Calculated properties

isolated Mo adatom on Au(111) under 3% biaxial compressive strain | r2SCAN+rVV10 | d$_{TS}$(ad–Au), shortest, lowest-barrier hop 2.71 Å | z$_{TS}$ − z$_{top}$(clean) for the lowest-barrier hop 2.13 Å | QTAIM (Bader) charge at the saddle point of the lowest-barrier hop 0.71 e | size of the adatom's Hirshfeld spin moment at the activated state of the easiest hop 4.24 μ_B